Computed values

According to DFT-r2SCAN, monoclinic Sr3MgRu2O9 [P2_1/c, #14] has a minimum spin-wave velocity of 16 km s⁻¹.
At the r²SCAN + SOC level, orthorhombic Hf6Co5Cu [Immm, #71] shows a μ_orb of Cu (spins ∥ b) of 0.012 Bohr magnetons.
According to HSE06 + SOC, hole carriers in orthorhombic K2PdS2 [Immm, #71] has a Seebeck coefficient S at room temperature and doping concentration 1e+18 cm⁻³ of 714 μV K⁻¹, a Seebeck coefficient S at room temperature and doping concentration 1e+19 cm⁻³ of 516 μV K⁻¹, a Seebeck coefficient S at room temperature and doping concentration 1e+20 cm⁻³ of 319 μV K⁻¹ and a Seebeck coefficient S at room temperature and doping concentration 1e+21 cm⁻³ of 135 μV K⁻¹.
According to DFT-r2SCAN, monoclinic RbLi2Ga2(BO3)3 [P2/c, #13] (at 600 kelvin) has a frequency ω at which the normalized cumulative κ_L reaches 50% of 68 cm-1.